First-principles data

formula  case  functional  dav(Sn–O_phosphoryl) [Å]  mean Sn–OH bond distance [Å]  mean Sn–O(water) bond distance [Å]  number of solute–outer water hydrogen bonds with the solute as donor  H-bond count with outer waters (solute as acceptor)
aqueous [Sn(HPO4)(OH)(H2O)]⁻  trigonal pyramidal, singlet, ligand bound by 1 phosphoryl O, protonated at phosphoryl O; ligand, in any protonation state: phosphate  B3LYP-D4/C-PCM with 12 explicit outer waters  2.172  2.120  2.345  2  8